DFT results

BaNb2Si3O12 in P213
functional: DFT (r2SCAN)
remark: without LO-TO splitting
highest zone-center phonon: 1129 cm⁻¹

AlPPt in F-43m, cubic
functional: r2SCAN, from the optical spectrum
plasma energy of the free electrons: 3.70 eV

As₂Be₂Mg in P-3m1, trigonal
functional: QSGW
computed band gap: 1.7 eV

CdF₆LiSc in P-31c, trigonal
functional: DFT (r2SCAN)
density: 4.09 g/cm³
energy above competing phases: 21 meV/atom
cohesive energy: 4.74 eV/atom